{"compound": "calcium lead tin antimonide Ca2Pb3Sn2Sb", "space_group": "P-4m2", "method": "DFT (PBE)", "remark": "doubtful", "energy of mixing from Ca2Pb3Sn3 and Ca2Pb3Sb3 in the P-4m2 structure [meV/atom]": 0.774}
{"compound": "calcium lead tin antimonide Ca2Pb3SnSb2", "space_group": "P-4m2", "method": "r2SCAN meta-GGA", "remark": "doubtful: it includes the strain energy of another functional's geometry", "energy of mixing from Ca2Pb3Sn3 and Ca2Pb3Sb3 in the P-4m2 structure [meV/atom]": -3.915}